Relaxed structures from a DFT study of a free-standing 0.42 nm thick (10-11) film of Re (P63/mmc); 4 atomic layers, both faces Re-terminated and cut 0.35 Å above the next layer

They can include metastable forms, forms that only their symmetry keeps from distorting, and reference structures, such as a clean host or a free molecule. Many lattices were held, and may come from another functional.

A film (4 Re atoms), relaxed in PBEsol:
4
Lattice="2.7583 0 0 1.3791 5.0611 0 0 0 17.5" pbc="T T F"
Re 1.379 1.411 7.656
Re 2.758 3.721 7.957
Re 2.758 0.213 9.543
Re 1.379 2.523 9.844

A film (4 Re atoms), relaxed in r2SCAN:
4
Lattice="2.7583 0 0 1.3791 5.0611 0 0 0 17.5" pbc="T T F"
Re 1.379 1.39 7.663
Re 2.758 3.744 7.936
Re 2.758 0.19 9.564
Re 1.379 2.543 9.837
